Relaxed structures from a DFT study of Sc(Me-amd)Cp2 adsorbed on Al/Sc-terminated Al3Sc(111) precovered with 2.5 CH3CH(CH2)CH3 per nm²

They can include metastable forms and reference structures, such as a clean host or a free molecule. Learned potentials proposed many of the starting structures, and made any amorphous part.

A slab (Al84C34H64N2Sc29), relaxed in rev-vdW-DF2 with the first 56 atoms held:
213
Lattice="15.3199 0 0 -7.66 13.2674 0 0 0 30" pbc="T T F"
Sc 0 0 6
Al 7.66 0 6
Al 2.736 0.948 6
Al 10.396 0.948 6
Sc 5.471 1.895 6
Al 13.131 1.895 6
Al 0.547 2.843 6
Al 8.207 2.843 6
Al 3.283 3.791 6
Sc 10.943 3.791 6
Al -1.641 4.738 6
Al 6.019 4.738 6
Sc 1.094 5.686 6
Al 8.754 5.686 6
Al -3.83 6.634 6
Al 3.83 6.634 6
Al -1.094 7.581 6
Sc 6.566 7.581 6
Al 1.641 8.529 6
Al 9.301 8.529 6
Sc -3.283 9.477 6
Al 4.377 9.477 6
Al -0.547 10.424 6
Al 7.113 10.424 6
Al -5.471 11.372 6
Sc 2.189 11.372 6
Al -2.736 12.32 6
Al 4.924 12.32 6
Al 6.019 0.316 8.364
Al 13.678 0.316 8.364
Al 1.094 1.264 8.364
Sc 8.754 1.264 8.364
Al 3.83 2.211 8.364
Al 11.49 2.211 8.364
Sc -1.094 3.159 8.364
Al 6.566 3.159 8.364
Al 1.641 4.107 8.364
Al 9.301 4.107 8.364
Sc 4.377 5.054 8.364
Al 12.037 5.054 8.364
Al -0.547 6.002 8.364
Al 7.113 6.002 8.364
Al 2.189 6.95 8.364
Sc 9.848 6.95 8.364
Al -2.736 7.897 8.364
Al 4.924 7.897 8.364
Sc 0 8.845 8.364
Al 7.66 8.845 8.364
Al -4.924 9.793 8.364
Al 2.736 9.793 8.364
Al -2.189 10.74 8.364
Sc 5.471 10.74 8.364
Al 0.547 11.688 8.364
Al 8.207 11.688 8.364
Sc -4.377 12.636 8.364
Al 3.283 12.636 8.364
Al -0.523 1.579 10.741
Al 4.942 3.475 10.747
Al 12.582 3.458 10.708
Sc 7.678 4.416 10.714
Al 2.712 5.366 10.74
Al 10.404 5.376 10.748
Sc -2.155 6.292 10.748
Al 6.045 9.153 10.745
Al -3.81 11.051 10.728
Al 3.824 11.056 10.714
Sc -1.077 11.997 10.69
Al -6.051 12.937 10.705
Al 4.343 0.577 10.804
Sc 12.057 0.624 10.79
Al 7.134 1.563 10.787
Sc 2.23 2.513 10.757
Al 9.814 2.487 10.764
Al -0.032 4.366 10.825
Al 5.42 6.263 10.819
Al 8.203 7.234 10.757
Al 0.561 7.283 10.762
Al -4.403 8.157 10.802
Sc 3.304 8.219 10.791
Al -1.63 9.153 10.757
Al 1.054 10.07 10.779
Sc 8.793 10.08 10.75
Al 6.522 11.942 10.819
Al 1.639 12.976 10.761
Sc 10.906 3.788 13.03
Sc 2.158 11.394 13.043
Al -5.475 11.557 13.035
Sc 15.233 0.002 13.107
Sc 5.386 1.867 13.102
Al 13.162 2.075 13.083
Al 3.285 3.968 13.103
Sc 1.003 5.71 13.129
Al 11.482 6.56 13.129
Sc 6.485 7.56 13.114
Al -1.115 7.735 13.114
Sc -3.378 9.479 13.089
Al 4.419 9.669 13.082
Al 7.143 10.326 13.142
Al -2.714 12.246 13.117
Al 10.322 0.945 13.23
Al 0.566 2.764 13.151
Al 6.03 4.647 13.154
Al 8.744 5.726 13.235
Al 7.628 0.018 13.267
Al 8.175 2.813 13.275
Al 1.576 8.534 13.252
Al -0.571 10.436 13.299
Al 2.669 0.968 13.382
Al -1.698 4.745 13.384
Al 3.753 6.674 13.401
Al 9.256 8.502 13.394
Al 4.862 12.355 13.392
C -5.016 9.218 15.114
H -4.066 9.823 15.077
C 3.738 1.351 15.166
H 4.815 1.666 15.178
C -0.632 5.137 15.174
H 0.381 5.621 15.209
C 4.886 7.06 15.151
H 5.982 7.308 15.177
C 5.964 12.761 15.156
H 6.996 13.207 15.178
H 3.623 8.805 15.535
H -5.738 9.99 15.457
H -4.06 12.48 15.547
H 12.283 1.16 15.601
H 3.22 2.227 15.603
H -0.451 4.125 15.581
H 4.883 6.051 15.603
H -2.023 6.745 15.65
H 6.112 11.754 15.587
H 10.936 7.27 15.83
H 12.123 4.535 16.013
H 3.392 12.261 16.035
C 3.624 0.15 16.141
C 12.78 0.331 16.15
H 8.44 7.447 16.139
C 4.177 8.039 16.121
C -1.509 5.919 16.185
H 1.451 0.298 16.264
H 7.894 1.546 16.298
H 6.04 3.114 16.323
H 2.45 6.725 16.349
C 10.491 8.194 16.253
H 9.856 3.381 16.427
H 7.66 5.245 16.378
H 5.895 9.363 16.378
H -1.891 13.203 16.484
H -0.905 1.644 16.769
C -2.577 5.009 16.794
C 4.029 12.743 16.796
C 2.321 0.221 16.936
H 0.053 7.289 16.855
C 9.154 7.824 16.889
H -2.873 8.952 16.878
C 3.159 7.286 16.979
C 5.185 8.789 16.997
C 4.839 0.046 17.068
C 6.125 3.815 17.149
C 13.669 0.971 17.222
C 8.538 1.727 17.157
C 9.581 2.689 17.223
C 6.985 4.944 17.179
C -0.648 6.556 17.282
C -3.864 8.74 17.312
H 11.04 0.083 17.442
H -2.109 4.202 17.382
H 8.696 8.706 17.372
H 4.483 11.945 17.407
H 12.072 5.575 17.461
H 2.311 1.106 17.596
H 3.673 6.564 17.636
H 2.579 7.979 17.609
H 5.76 8.078 17.611
H -5.473 12.593 17.563
H 4.937 0.945 17.698
H 9.288 7.045 17.655
H 4.672 9.493 17.672
H -4.255 9.681 17.738
H -2.907 12.437 17.732
H 14.211 0.195 17.789
H -0.058 5.786 17.808
H 13.063 1.554 17.933
H -1.273 7.075 18.026
H -3.731 8.025 18.14
C 8.498 1.039 18.394
C 5.414 3.77 18.372
C 6.79 5.605 18.421
C 10.193 2.581 18.499
H 7.803 0.243 18.659
H 4.68 3.02 18.663
H 7.305 6.5 18.761
H 11.014 3.192 18.868
Sc 7.867 3.408 18.902
C 9.523 1.566 19.224
C 5.824 4.878 19.157
H 10.412 5.843 19.642
H 9.732 1.267 20.248
H 5.472 5.115 20.159
N 8.924 4.605 20.397
C 9.837 5.707 20.571
H 9.324 6.667 20.777
N 7.433 3.056 21.011
H 5.978 1.621 21.402
C 8.228 4.06 21.395
H 10.571 5.539 21.38
C 6.502 2.436 21.921
H 5.728 3.138 22.293
H 6.996 1.994 22.806
C 8.272 4.542 22.822
H 9.065 5.28 22.986
H 7.309 5.007 23.089
H 8.422 3.7 23.513

A slab (Al84C34H64N2Sc29), relaxed in rev-vdW-DF2 with the first 56 atoms held:
213
Lattice="15.3199 0 0 -7.66 13.2674 0 0 0 30" pbc="T T F"
Sc 0 0 6
Al 7.66 0 6
Al 2.736 0.948 6
Al 10.396 0.948 6
Sc 5.471 1.895 6
Al 13.131 1.895 6
Al 0.547 2.843 6
Al 8.207 2.843 6
Al 3.283 3.791 6
Sc 10.943 3.791 6
Al -1.641 4.738 6
Al 6.019 4.738 6
Sc 1.094 5.686 6
Al 8.754 5.686 6
Al -3.83 6.634 6
Al 3.83 6.634 6
Al -1.094 7.581 6
Sc 6.566 7.581 6
Al 1.641 8.529 6
Al 9.301 8.529 6
Sc -3.283 9.477 6
Al 4.377 9.477 6
Al -0.547 10.424 6
Al 7.113 10.424 6
Al -5.471 11.372 6
Sc 2.189 11.372 6
Al -2.736 12.32 6
Al 4.924 12.32 6
Al 6.019 0.316 8.364
Al 13.678 0.316 8.364
Al 1.094 1.264 8.364
Sc 8.754 1.264 8.364
Al 3.83 2.211 8.364
Al 11.49 2.211 8.364
Sc -1.094 3.159 8.364
Al 6.566 3.159 8.364
Al 1.641 4.107 8.364
Al 9.301 4.107 8.364
Sc 4.377 5.054 8.364
Al 12.037 5.054 8.364
Al -0.547 6.002 8.364
Al 7.113 6.002 8.364
Al 2.189 6.95 8.364
Sc 9.848 6.95 8.364
Al -2.736 7.897 8.364
Al 4.924 7.897 8.364
Sc 0 8.845 8.364
Al 7.66 8.845 8.364
Al -4.924 9.793 8.364
Al 2.736 9.793 8.364
Al -2.189 10.74 8.364
Sc 5.471 10.74 8.364
Al 0.547 11.688 8.364
Al 8.207 11.688 8.364
Sc -4.377 12.636 8.364
Al 3.283 12.636 8.364
Al 7.13 1.601 10.717
Sc 2.212 2.515 10.681
Al 9.88 2.539 10.74
Al 12.6 3.509 10.749
Sc -2.187 6.323 10.688
Al 5.482 6.304 10.741
Al 8.178 7.287 10.724
Al -4.372 8.214 10.737
Al 3.815 11.087 10.725
Sc -1.046 12.018 10.749
Al 4.39 0.615 10.752
Sc 12.092 0.645 10.759
Al -0.556 1.648 10.8
Al 4.915 3.533 10.764
Sc 7.681 4.427 10.79
Al 0.027 4.462 10.81
Al 2.705 5.373 10.771
Al 10.364 5.442 10.802
Al 0.547 7.274 10.839
Sc 3.305 8.227 10.764
Al -1.618 9.167 10.761
Al 5.996 9.245 10.824
Al 1.094 10.089 10.754
Sc 8.793 10.12 10.769
Al -3.833 11.115 10.803
Al 6.595 12.003 10.763
Al -6.006 12.977 10.767
Al 1.637 13.031 10.812
Sc 5.457 1.897 13.033
Al 0.562 2.879 13.048
Al 3.837 6.497 12.983
Sc 15.244 0.062 13.13
Al 10.447 1.051 13.115
Al 8.169 2.696 13.094
Al 3.327 3.748 13.12
Sc 10.871 3.863 13.105
Al -1.706 4.691 13.133
Al -3.795 6.703 13.146
Sc 6.476 7.61 13.109
Al 9.216 8.36 13.075
Al 1.577 8.628 13.142
Sc -3.388 9.52 13.096
Al -0.628 10.319 13.121
Sc 2.099 11.411 13.111
Al 4.864 12.16 13.086
Al -2.71 12.388 13.137
Al 2.707 0.925 13.243
Al -1.172 7.64 13.155
Al 7.158 10.508 13.171
Al 5.977 4.754 13.288
Al 7.619 0.03 13.379
Al 13.083 1.963 13.407
Al 8.654 5.679 13.414
Al 4.274 9.469 13.399
Al -5.519 11.424 13.411
Sc 1.065 5.72 13.613
H -4.112 9.535 15.114
H 14.821 0.542 15.207
C 13.903 1.192 15.205
H 10.36 4.131 15.184
C 9.505 4.858 15.177
H 6.013 8.013 15.187
C 5.078 8.636 15.174
C -4.794 10.431 15.15
H 1.609 11.757 15.198
C 0.826 12.564 15.171
H 4.306 7.933 15.539
H -5.736 9.963 15.506
H 9.019 0.183 15.564
H -1.026 2.129 15.646
H 8.671 4.247 15.575
H 3.467 5.682 15.748
H 10.176 6.873 15.659
H 5.596 10.671 15.736
H -1.036 11.556 15.683
H 4.67 13.041 15.702
H 1.851 3.517 15.822
C 1.528 4.555 15.822
C 2.381 5.701 15.789
H -3.491 12.02 15.844
C 0.176 5.014 15.944
C 1.555 6.869 15.877
H 1.901 7.901 15.911
H 6.297 0.756 16.044
H 11.357 2.064 15.989
H -0.711 4.388 16.02
C 0.193 6.44 15.958
H -0.676 7.085 16.056
H -5.838 12.826 16.147
C 12.925 0.556 16.219
C 9.855 5.963 16.207
C 5.283 9.738 16.245
H 3.167 10.261 16.243
C -0.252 12.146 16.202
C -4.246 11.334 16.277
H 7.779 6.602 16.386
H 11.922 5.335 16.497
H 7.354 9.242 16.712
C 6.741 0.109 16.82
C 11.95 1.589 16.787
H -2.711 9.916 16.918
H 0.751 10.323 16.854
C -5.352 12.185 16.901
C 8.626 6.33 17.037
C 3.963 10.013 16.965
H 6.723 12.378 16.97
C 11.027 5.552 17.105
H 4.141 2.446 17.25
C 6.392 9.37 17.235
H 12.496 2.385 17.323
H 5.227 5.194 17.286
C -3.551 10.486 17.35
C 0.344 11.25 17.293
H 7.481 0.712 17.375
H -6.129 11.543 17.352
C 6.04 13.149 17.357
H 11.249 1.121 17.497
H 1.299 1.876 17.514
H 3.64 9.122 17.533
H -1.718 13.086 17.52
H 10.78 4.645 17.684
H 8.311 5.476 17.661
H 8.832 7.184 17.703
H 4.051 10.851 17.674
H -4.947 12.835 17.693
H 11.279 6.356 17.816
H 6.164 8.422 17.75
H -4.259 9.761 17.788
H 1.168 11.765 17.816
H 14.305 0.625 17.901
H 6.519 10.15 18.002
H -0.415 10.972 18.042
Sc 1.397 5.684 18.102
H 5.359 12.677 18.083
H 4.854 6.647 18.242
H -0.246 8.405 18.174
H -3.157 11.11 18.168
C 4.093 2.709 18.323
C 4.819 5.549 18.254
C 1.194 2.325 18.522
C 3.112 3.832 18.516
N 3.456 5.125 18.491
H 5.105 2.99 18.639
N 1.792 3.634 18.626
H 0.118 2.411 18.733
H 3.784 1.807 18.867
H -1.62 6.189 18.879
C 0.08 7.649 18.885
H 5.509 5.211 19.048
H 1.612 1.606 19.249
C -0.642 6.484 19.259
H 2.077 8.419 19.535
C 1.3 7.66 19.606
C 0.129 5.785 20.224
C 1.33 6.506 20.434
H -0.139 4.844 20.697
H 2.146 6.211 21.088
